A B substitutional on Ge in monoclinic GeCu$_{2}$O$_{4}$ (space group No. 15) (1 out of 4) was studied in GGA-PBEsol (remark: doubtful: it relaxed to a cell whose proportions differ from the given one's by over 8%), where its substitution energy E$_{sub}$ equals -0.24 eV.
As substituting for Te in Hf3S3Se2Te (space group P3m1) (1 in 4) was studied in LDA (remark: doubtful: it includes the strain energy of another functional's geometry), where its substitution energy E$_{sub}$ equals 0.83 eV.
Within OFR2, Cs replacing K (site 2 of 2) in K₂NaSbCl₆ (space group R3) (1 in every 8 substituted) (remark: doubtful: it includes the strain energy of another functional's geometry) is found to have a substitution energy E$_{sub}$ of -0.24 eV.
An Ir substitutional on Co in orthorhombic Sc$_{3}$CoAl$_{5}$ (space group No. 38) (1 out of 4) was studied in PET-OMat-S (machine-learned potential), where its substitution energy E$_{sub}$ equals -1.24 eV.
Sb substituting for Sn (site 2 of 2) in NbMoSn2S8 (space group Pmm2) (1 in 4) was studied in r²SCAN+SOC (remark: doubtful: it includes the strain energy of another functional's geometry), where its substitution energy E$_{sub}$ equals 0.35 eV.
A Zr substitutional on Cu in orthorhombic SrCuO$_{2}$ (space group No. 63) (1 out of 8) was studied in BEEF-vdW (remark: doubtful: it includes the strain energy of another functional's geometry), where its substitution energy E$_{sub}$ equals -5.16 eV.
Within LDA, a Pb substitutional on Sn in orthorhombic Mg$_{2}$SnGeN$_{4}$ (space group No. 31) (1 out of 4) (remark: doubtful: it includes the strain energy of another functional's geometry) is found to have a substitution energy E$_{sub}$ of 1.87 eV.
A Nb substitutional on W (site 3 of 3) in orthorhombic W$_{3}$MoS$_{2}$Te$_{6}$ (space group No. 25) (1 out of 6) was studied in HSE (remark: doubtful: it includes the strain energy of another functional's geometry), where its substitution energy E$_{sub}$ equals -1.08 eV.
Within LDA, V substituting for In (site 2 of 2) in InSb-IV (space group Cmcm) (1 in 12) (remark: doubtful: it includes the strain energy of another functional's geometry) is found to have a substitution energy E$_{sub}$ of 1.44 eV.
Within r²SCAN, a Hg substitutional on In (next to 2 Sb and 2 Te) in tetragonal AgIn$_{3}$Sb$_{2}$Te$_{2}$ (space group No. 115) (1 out of 12) is found to have a substitution energy E$_{sub}$ of 0.95 eV.
A W substitutional on Nb in tetragonal NbAu$_{2}$ (space group No. 139) (1 out of 9) was studied in GGA-PBEsol, where its substitution energy E$_{sub}$ equals 1.17 eV.
A Hf substitutional on Ca in tetragonal Ca$_{2}$Pt$_{7}$GaSi$_{3}$ (space group No. 119) (1 out of 4) was studied in MACE-MPA-0 (machine-learned potential), where its substitution energy E$_{sub}$ equals 0.48 eV.